GaAl (Cmc21) / r2SCAN meta-GGA / average volume per atom: 19.4 A^3/atom